First-principles data

NdRh2Ge2 in I4/mmm, (100) surface, film 4.1 angstroms in thickness
functional: r²SCAN
calculated band gap: 0.00 eV

ordered Hg$_{0.6}$Zn$_{0.4}$Te in Cm, point defect Bi$_\text{Te}$ (site 4 of 5), sublattice concentration 1/15
functional: r2SCAN+D3(BJ)
substitution energy: 1.58 eV

Mn5Si3-type Y$_{5}$Si$_{3}$, point defect Pd$_\text{Y}$ (8-fold site), doped with 5% palladium
functional: PBEsol
remark: doubtful: this method may have relaxed the cell to another structure than the given one
N(E) within ~0.4 eV of E$_{F}$: 0.674 states/eV per atom

PbFAt, sheet
functional: HSE03
ionisation energy: 6.40 eV

MgZr3N in Pmmm, neutral Mg-on-Zr antisite (site 2 of 2), 30-atom cell, from the pure elements
functional: r²SCAN
formation energy E$_{f}$: 1.22 eV

Si$_{4}$CGe$_{3}$ in P3m1, (11$\bar{2}$0)-oriented surface, 7.4 Å thick layer
functional: rev-vdW-DF2
electron affinity χ: 4.56 eV

Ti4VN4 in I4/m, (001) surface, 6.3 Å film
functional: r2SCAN+D3(BJ)
specific surface energy: 2.07 J/m2

Ag3Cu in P4/nmm
functional: r²SCAN
formation enthalpy: 0.04 eV per atom

α-plumbic oxide in Pbcn, point defect Pt$_\text{Pb}$, sublattice concentration 1/8
functional: PBEsol
calculated electronic gap between occupied and empty levels: 0.000 eV

rhombohedral BaTiO3 in R3m, Si substituting for O, 1 in 21
functional: r2SCAN+D3(BJ)
net μ$_{spin}$ per cell: 2 μ_B
maximum local spin moment: 0.712 μ_B

Sc$_{6}$BiSe$_{3}$ in P2$_{1}$/m
functional: PBEsol
N(E) within ~0.4 eV of E$_{F}$: 0.713 states/eV per atom

RhAuSn$_{2}$ in P$\bar{3}$m1, (11$\bar{2}$0)-oriented surface, 10.4 Å thick layer
functional: r²SCAN
N(E) within ~0.2 eV of E$_{F}$: 0.458 states/eV per atom

CsAsS$_{3}$ in Immm
functional: MS1
atomic volume: 35.1 Å³/atom

Sc$_{3}$AuO in I4/mcm, point defect V$_\text{Au}^{0}$, supercell size: 30 atoms
functional: HSE06
N(E) within ~0.4 eV of E$_{F}$: 0.297 states/eV per atom

ordered InP$_{0.5}$Sb$_{0.5}$ in Amm2, (110)-oriented surface, 9.1 Å thick layer
functional: r²SCAN
specific surface energy: 0.26 J/m2

Li$_{5}$Cu in Amm2
functional: TASK
N(E) within ~0.4 eV of E$_{F}$: 0.351 states/eV per atom

Zr2V3Pt in P63/mmc, (10-10) surface, 8.8 Å film
functional: HSE06
remark: doubtful: it includes the strain energy of another functional's geometry
specific surface energy: 2.40 J/m2

Pd$_{2}$CuAl in I4/mmm
functional: r²SCAN
calculated band gap: 0.00 eV

A15 Nb$_{3}$Au, point defect Bi$_\text{Nb}$, sublattice concentration 1/24
functional: HSE06
substitution energy: 0.63 eV

BaPbCl$_{4}$ in P4/mmm, (101)-oriented surface, 8.2 Å thick layer
functional: optB88-vdW
calculated band gap: 3.32 eV

cubic barium zirconium oxide
functional: HISS
calculated widest band gap in the vicinity of the Fermi level: 5.550 eV
calculated electronic gap between occupied and empty levels: 5.550 eV
expt.: band gap = 5.3 eV (cubic perovskite)

Ru$_{2}$CoNi$_{2}$Al$_{5}$ in P4/mmm, point defect Al$_\text{Ni}^{0}$, supercell size: 40 atoms
functional: optPBE-vdW
N(E) within ~0.4 eV of E$_{F}$: 0.473 states/eV per atom
spin polarization around the Fermi energy: 1.62 %
maximum local spin moment: 0.499 μ_B

ZrTaNbMoS$_{8}$ in Pmm2
functional: r2SCAN+D3(BJ)
spin polarization around the Fermi energy: 20.77 %
Voigt–Reuss–Hill shear modulus: 27.53 GPa
polycrystalline Young's modulus (Hill): 70.09 GPa
maximum local spin moment: 0.438 μ_B
ZrTa$_{2}$MoS$_{8}$–ZrNb$_{2}$MoS$_{8}$ mixing energy (Pmm2 endmembers as reference): 2.133 meV per atom
Voigt-Reuss-Hill Poisson ratio ν$_{VRH}$: 0.273

ZrTi$_{2}$TaN$_{4}$ in P2/m, point defect O$_\text{N}$ (next to 2 Ta, 3 Ti and 1 Zr), sublattice concentration 1/16
functional: BEEF-vdW
remark: doubtful: it includes the strain energy of another functional's geometry
substitution energy: -1.70 eV